DFT results

vdW-DF2 gives Cd3HgSe4 (Pmn21) (remark: doubtful: it includes the strain energy of another functional's geometry) an E<sub>f</sub> of -0.4 eV atom⁻¹. DFT (PBEsol) gives SrRuSb<sub>2</sub> (P4/nmm) an E<sub>f</sub> of -0.5 eV atom⁻¹. BEEF-vdW gives Pt4Se5STe2 (P1) (remark: doubtful: it includes the strain energy of another functional's geometry) an E<sub>f</sub> of -0.3 eV atom⁻¹. PET-MAD-S 1.6 (machine-learned potential) gives Ca3IrSn3 (C2/m) an E<sub>f</sub> of -0.7 eV atom⁻¹. HSE06 hybrid DFT gives Sc<sub>5</sub>SiTe<sub>4</sub> (I4/m) (remark: doubtful: it includes the strain energy of another functional's geometry) an E<sub>f</sub> of -1.2 eV atom⁻¹. r2SCAN meta-GGA predicts that Cd<sub>4</sub>Hg<sub>2</sub>Se<sub>5</sub>Te (Cm) has an E<sub>f</sub> of -0.6 eV atom⁻¹. r2SCAN meta-GGA gives TaW<sub>2</sub>Co<sub>12</sub> (I4/m) (remark: doubtful: it includes the strain energy of another functional's geometry) an E<sub>f</sub> of 0.1 eV atom⁻¹. SevenNet-l3i5 (machine-learned potential) predicts that Ti4TaAl5 (P4/mmm) has an E<sub>f</sub> of -0.4 eV atom⁻¹. DFT (PBEsol) predicts that KLuO<sub>2</sub> (P6<sub>3</sub>/mmc) has an E<sub>f</sub> of -2.8 eV atom⁻¹. vdW-DF predicts that Nb<sub>2</sub>MoWS<sub>6</sub>Se<sub>2</sub> (P1) (remark: doubtful: it includes the strain energy of another functional's geometry) has an E<sub>f</sub> of -1.0 eV atom⁻¹. optB88-vdW gives Pd5Se4 (P21/c) (remark: doubtful: it includes the strain energy of another functional's geometry) an E<sub>f</sub> of -0.2 eV atom⁻¹. SevenNet-0 (machine-learned potential) gives Y<sub>9</sub>Al<sub>3</sub>S<sub>2</sub>O (P-3m1) an E<sub>f</sub> of -1.0 eV atom⁻¹.